Calculated properties

| formula | system | functional | remark | work function [eV] |
|---|---|---|---|---|
| NbSe$_{2}$ | two-dimensional crystal | DFT-PBE | - | 5.54 |
| NiO | sheet | PBE+U | doubtful: the run may have ended in a false, metastable or unconverged electronic or spin state | 4.93 |
| FeS | two-dimensional crystal, in-plane uniaxial ε = -0.75%, ⊥ shortest lattice translation | DFT (r2SCAN) | - | 4.90 |
| WReS$_{3}$Se | two-dimensional crystal | DFT-PBE | doubtful | 4.42 |